Task: estimate the DFT (r2SCAN) result for OsW2B2 in Pnnm (axes c < a < b).
Answer: a 7.546 Å, lattice constant b 9.636 Å and unit cell dimension c 3.069 Å